r2SCAN+rVV10 predicts that the etch step (*N)2(*NH)SiF + HF(g) + HF(g) → (*N)(*NH)SiF2 + *NH + HF(g) (HF breaking the Si-N back bond (to *N), with a second HF as the proton's relay) on amorphous Si3N4 with 4.3 NH2 and 4.3 NH per nm² (at the Si that starts bonded to F at 1.61, N at 1.70, N at 1.78 and N at 1.82 Å, whose 1.78 Å bond breaks, 1.16 nm² cell) (remark: one patch of a glass that a learned potential made; one site of one small amorphous model; the surface is metastable, as it has a lower form) has a zero-point energy difference, transition state minus isolated reactants of 0.17 eV.